Compound; Case; Functional; Average outward breathing displacement of the defect's nearest neighbours [Å]; Displacement d_max of the most displaced host atom [Å]
layered LiCoO2; neutral O-site vacancy, 28-atom cell; PBEsol; 0.017; 0.096